First-principles data

crystal & space group & system & functional & remark & result \\
\hline
initially clean Si(100)-p(2×2) (asymmetric dimers) with 1.7 HF/nm² added & - & recoil ejection of F from the surface, 1.18 nm² slab at 0 K, outermost F launched along the outward normal, 1 bond to substrate Si & r²SCAN+rVV10 on r²SCAN geometries & the same calculation in r2SCAN missed its lab check on differences between elements' cohesive energies & frozen-atom removal energy (to take neutral F far away with every atom frozen) 5.83 eV \\
amorphous In-Ga-O with In:Ga = 3:1 & - & O atom (bonded to 1 In and 2 Ga; to 2 In and 2 Ga without the defect; 2.62 Å from the defect) at interstitial H (charge +1; as a hydroxyl; nearest metals Ga at 2.4 Å, In at 2.5 Å, Ga at 2.5 Å, In at 2.5 Å and In at 2.6 Å) & LAK on r²SCAN geometries & such values missed their lab check; a learned potential made the glass; the structure isn't a minimum in HSE06 & quadrupole coupling C_Q of ¹⁷O 4.30 MHz \\
the aqueous cleavage of the Si-C bond of SiF3-CH3 (a cluster model of a low-k organosilicate) by F⁻ & - & no further explicit waters, etchant at 1 mol/L, associative path & ωB97M-V/SMD//B3LYP-D4 & this method missed its lab check; no saddle was found, so a constrained structure stands in for it; with so few waters the separated reactants lie too high, so the etchant seems too reactive & Gibbs energy of the second transition state relative to the separated reactants (Si-C breaks, 25 °C) 161.4 kJ/mol \\
gas-phase reaction TaOCl3 → TaOCl2 + Cl & - & - & a collision-limit estimate on CCSD(T)//PBE0-D3(BJ) & not checked against measurements & log10 of an upper bound on the high-pressure rate constant in s⁻¹ (200 °C) -33.9; log10 of an upper bound on the high-pressure rate constant in s⁻¹ (300 °C) -25.0; log10 of an upper bound on the high-pressure rate constant in s⁻¹ (400 °C) -18.7 \\
β-Si3N4(0001) terminated with 6.0 NH2 and 6.0 NH groups per nm² & - & reaction N-Ti(NMe2)3* + NH3 → N-Ti(NH2)(NMe2)2* + HNMe2 (co-reactant's ligand exchange; following N-H* + Ti(NMe2)4 → N-Ti(NMe2)3* + HNMe2; the grafted Ti is bonded to one NH of the surface), A = 1.50 nm² per surface cell & RPBE//r²SCAN+rVV10 & not checked against measurements & adsorption energy before reaction (negative if bound) 0.23 eV; reaction energy (from the separated reactants to the separated products) -0.39 eV; reaction energy (from the separated reactants to the adsorbed products, before desorption) 0.75 eV \\
amorphous Si36N22C28H54 (SiCN:H, [H] = 39 at.%) & - & reaction Si-CH3 + H2S → Si-SH + CH4 of one molecule with one Si-CH3 bond, product configuration for a single 1.88 Å bond chosen for a low saddle-point energy, initial neighbours 1 N and 3 C for the attacked Si, 3 H and 1 Si for the leaving C, angles to the bond at the latter 106°, 112° and 116° & r²SCAN+rVV10 & the glass is a bond-switching model & distance from the attacked Si to the molecule's S 2.17 Å \\
pristine Co(0001) surface & - & reaction aniline → NHPh* + H* (dissociative adsorption), A = 0.84 nm² per surface cell & r²SCAN+rVV10 & not checked against measurements & adsorption energy before reaction (negative if bound) -2.08 eV; reaction energy (from the separated reactants to the product) -1.69 eV; reaction energy (from the separated reactants to the product, at the best site found) -2.29 eV \\
GaSb & F-43m & Te on Sb's site at the antiphase boundary on (110), charge +1 & HSE06 on r²SCAN geometries (VASP) & not checked against measurements & segregation energy (on the site nearest the fault plane, negative if bound) 0.235 eV; segregation energy (on the lowest site near the fault, negative if bound) -0.026 eV \\
an isolated pair of neutral Mo and Cd atoms & - & lowest electronic state found, spin-unrestricted & scalar-relativistic LDA & unlike r2SCAN's & net number of unpaired spins (1.8 Å apart) 4 \\
Σ27 (115)[1-10] symmetric tilt grain boundary in L12 Al3Sc & - & - & r²SCAN & - & shortest Al-Al distance 2.71 Å; shortest Al-Sc distance 2.78 Å; shortest Sc-Sc distance 3.02 Å \\
polar orthorhombic (Pca2_1) ZrO2, V on 12.5% of cation sites, compensating cation vacancies on 3.12% of cation sites & - & zero stress, single Zr27V4O64 SQS, homogeneous polarization switching via Pbcm, O ions crossing the cation planes & HSE06 on r²SCAN+rVV10 geometries & not checked against measurements & switching barrier 175.8 meV per formula unit \\
clean monoclinic HfO2(-111) surface & - & N atom (bonded to 2 H and N, and to Hf of the surface; donating an H bond to O) of intact adsorbed N2H4, surface coverage 0.76 nm⁻² & r²SCAN+rVV10 & - & shortest bond length N-H 1.02 Å; longest bond length N-H 1.04 Å; bond length N-N 1.46 Å; bond length N-Hf (to the surface) 2.44 Å; hydrogen-bond length from H to its acceptor (donated to O) 1.88 Å; height above the adsorbate-free surface's top heavy atom 0.9 Å \\
rutile TiO2 with 1 B for Ti and 1 interstitial H in 8 formula units & - & lowest arrangement found, stress-free, space group P1 & r²SCAN+rVV10 & not checked against measurements & effective coordination number of Ti 5.6; largest displacement of Ti from its ideal site 0.17 Å; largest displacement of O from its ideal site 0.29 Å; mean bond length of H 0.983 Å; shortest bond of H 0.983 Å; effective coordination number of H 1 \\
gallium nitride (GaN) & - & N_Ga, total magnetization (μB): 1 for q = +1, 0 for q = 0 & HISS & such barriers missed their lab check, and real ones can be far lower & classical capture barrier from the configuration-coordinate curves (electron capture at charge +1) 0.82 eV; Marcus capture barrier (electron capture at charge +1) 0.42 eV \\
amorphous In-Zn-O with In:Zn = 1:1 & - & Zn atom (neighbours O at 1.92, 1.94, 2.06 and 2.24 Å; nearest metal Zn at 3.12 Å; 1.92 Å from the defect) at an O vacancy (charge +2; the missing O was bonded to 1 In and 3 Zn; nearest metals Zn at 1.9 Å, In at 2.1 Å, Zn at 2.2 Å, Zn at 3.1 Å and Zn at 3.2 Å) & r²SCAN & not checked against measurements; a learned potential made the glass; without the cell's charged background, about 0.2 eV higher per unit of positive charge; with the core hole its sign may differ & initial-state Zn 1s binding-energy shift (relative to its element's mean in the defect-free film) 0.69 eV; initial-state Zn 1s binding-energy shift (relative to the same atom without the defect) 0.87 eV \\
amorphous SiO2 with 4.1×10¹⁴ OH/cm² & - & reaction [C4H10O3P]* + Mo(CO)6 → [C4H10O3P]Mo(CO)5* + CO at a full inhibitor layer of butylphosphonic acid (bound by BuPO3H2 + OH* → PC4H10O3* + H2O; 3.4 per nm²), less one molecule per cell,, surface cell area 1.45 nm², p = 10 Pa & transition-state theory on optB88-vdW//r²SCAN+rVV10 & not checked against measurements; an unconfirmed saddle; one patch of a glass that a learned potential made; the slab has a lower form; with estimated vibrations & Arrhenius activation energy of the reaction from the adsorbed state (250 °C) 1.32 eV; log10 of the rate constant of the reaction from the adsorbed state in s⁻¹ (250 °C) -0.4; log10 of the reverse rate constant in s⁻¹ (250 °C) 6.9; log10 of the reaction probability per collision (250 °C) -5.8 \\
corundum (alumina) & - & F_O, charge 0, spin 1/2, about C2 symmetry, nucleus: Al with 6 O at 1.82 to 1.99 Å, 2.76 Å from the atom with the most spin, mean of 2 alike & r²SCAN on HSE06 geometries & this charge is never the stable one & quadrupole coupling eQVzz/h of ²⁷Al -3.43 MHz; net spin on the atom (in its Voronoi cell) 0.009 electrons \\
SiHCl adsorbed on Si-terminated Mo5Si3(110) & - & - & r²SCAN+rVV10//rev-vdW-DF2 & the same calculation in rev-vdW-DF2 missed its lab check & formation energy (against SiH4(g), HCl(g) and H2(g)) -1.81 eV \\
β-molybdenum monoboride & - & - & r²SCAN with spin–orbit coupling & not checked against measurements & squared Drude plasma energy (along a) 36.9 eV²; squared Drude plasma energy (along b) 45.0 eV²; squared Drude plasma energy (along c) 57.9 eV² \\
(111) facet of SrF2 & - & reaction Sr* + 2 F* + Hacnac(g) → Sr vacancy + SrF(acnac)(g) + HF(g) (acnac = 4-iminopent-2-en-2-olate) at a top Sr atom (originally bonded to 7 F), surface area of 1.29 nm² per cell & rev-vdW-DF2//r²SCAN+rVV10 & r2SCAN+rVV10 missed its lab check on which materials etch & overall reaction energy per atom removed 6.24 eV \\
gas-phase electron-impact dissociative ionization e + TaClBr2 → TaBr2⁺ + Cl + 2e & - & - & r²SCAN-D4//ωB97X-D3(BJ) & not checked against measurements; a ground state's spin is unsure & thermochemical threshold energy at 0 K 12.34 eV \\
a shorted capacitor of tetragonal (P4mm) PbTiO3 (001) between Pt(001) electrodes & - & 17 cation planes thick, ending in PbO, fcc Pt strained to fit the film, abrupt single-domain model, with Ca in place of all the outermost cations at its top interface, polarized away from the top interface & TASK on r²SCAN+rVV10 geometries & not checked against measurements & shift of the top interface's electron barrier from the stoichiometric interface's 0.30 eV \\
amorphous InGaZnO4 of low density (5.53 g/cm³) & - & O atom (bonded to 2 In and 1 Ga; 2.64 Å from the defect) at interstitial H (charge -1; as a hydroxyl; nearest metals Ga at 2.4 Å, In at 2.6 Å, In at 2.7 Å, Ga at 2.7 Å and Ga at 2.9 Å) & r²SCAN & not checked against measurements; a learned potential made the glass; metals trap two of the electrons, and in HSE06 such forms are almost never as stable as charge +1; without the cell's charged background, about 0.2 eV higher per unit of positive charge; with the core hole its sign may differ & initial-state O 1s binding-energy shift (relative to its element's mean in the defect-free film) -0.42 eV; initial-state O 1s binding-energy shift (relative to the same atom without the defect) -0.10 eV \\
SiICH2CHCH2(ads) → SiCH2CHCH2(ads) + I(ads) on NiSi(111) with mixed Ni/Si termination & - & - & RPBE//rev-vdW-DF2 & not checked against measurements; the surface itself rearranges; a pose that displaces a surface atom is lower & reaction energy (each species adsorbed separately) -0.23 eV \\
(EtCp)Ir(CHD)/O2 thermal ALD process for Ir on Ir(111) & - & doses: 10 Pa for 2 s then 100 Pa for 10 s, with 5 s purges, chd: 1,3-cyclohexadiene & a mean-field microkinetic model on r²SCAN+rVV10//rev-vdW-DF2 (worse than guessing on published processes) & this model missed its lab check; the model has no sink for the precursor's carbon, so any that stays limits growth; no growth of Ir, with solid C favoured; that may be false, as this functional puts deposition too far uphill & net Ir growth per cycle (100 °C) 0.00 atoms/nm²; net Ir growth per cycle (200 °C) 0.00 atoms/nm² \\
aqueous species PtCl(H2O)3⁺ & - & singlet, square-planar structure & B3LYP-D4/C-PCM with no outer waters & - & bond length from Pt to Cl 2.290 Å; shortest bond length from Pt to water 2.044 Å; longest bond length from Pt to water 2.101 Å \\
substitutional F at the Ti site 3.1 Å below the Si/Ti-terminated TiSi(210) surface & - & axes b < c < a, F relaxes off the site & BEEF-vdW on rescaled rev-vdW-DF2 geometries & the same calculation in rev-vdW-DF2 missed its lab check on pure metals & substitution energy (F taken from gaseous HF minus ½ H2, Ti returned to solid Ti) 3.51 eV; segregation energy (from the like site 5.1 Å deep, negative if this site is favored) -0.61 eV \\
tetragonal barium titanate & P4mm & Zr_Ba & DD-RSH-CAM & the perfect host is probably unstable at 0 K & distance from the Zr atom to its nearest neighbour, O (charge +2) 2.01 Å; displacement of the Zr atom from the lattice site (charge +2) 0.86 Å; distance from the Zr atom to its nearest neighbour, O (charge +1) 2.00 Å; displacement of the Zr atom from the lattice site (charge +1) 0.85 Å \\
H_i near the Si3N4/Al0.25Ga0.75N interfaces (polar faces of Al0.25Ga0.75N) & - & 1.4 Å into the amorphous Si3N4 from interface 1, the metal face, (0001), of Al0.25Ga0.75N against Si3N4, bonded to 1 N at charge +1, bonded to 1 Si at charge -1 & HSE06 & one site in one model; one charge is only metastable; the H stays a proton, with its electrons on the stack's own atoms; this method missed its lab check & vertical level above valence band of Al0.25Ga0.75N (charge 0 to +1) 2.86 eV; relaxation energy after the vertical transition (charge 0 to +1) 1.09 eV; mass-weighted displacement ΔQ between the charge states (+1/0) 3.4 amu^½ Å \\
columnar-ordered La-substituted wurtzite AlN (La on 25% of cation sites, filled columns parallel to the c axis) & - & no applied stress or strain, modeled with an Al36La12N48 cell & r²SCAN+rVV10 & - & mean Bader charge of Al 2.48 e; mean Bader charge of La 1.82 e; mean Bader charge of N -2.31 e \\
gaseous ZrCl3(Me-amd)⁺ & - & doublet, cation of: trichloro(N,N'-dimethylacetamidinato)zirconium & ωB97X-D3(BJ) & - & highest Hirshfeld spin population on one Cl atom 0.01; Hirshfeld spin population on the N,N'-dimethylacetamidinato ligand 0.97 \\
dissociation of SiCl3I* into SiCl3* and I* on Si-terminated hexagonal MoSi2(10-11) & - & - & RPBE//rev-vdW-DF2 & the reactant is unbound in this method, so this means little & activation barrier from the adsorbed reactant 0.60 eV \\